CdAlSbTe (R3m) by Boltzmann equation in r2SCAN+rVV10 → relative coherence contribution to the lattice thermal conductivity at 300 K (BTE, r2SCAN) 0.46 %, ratio of maximum to minimum directional lattice thermal conductivity at 300 K from the Boltzmann transport equation with the r2SCAN functional 1.38, r2SCAN BTE phonon thermal conductivity κph in the direction of poorest heat conduction at 300 K 6.55 W/mK, average phonon linewidth-to-frequency ratio at 300 K from the Boltzmann transport equation with r2SCAN 0.99 %, r²SCAN+rVV10 κl,avg at T = 300 K 8.21 W/mK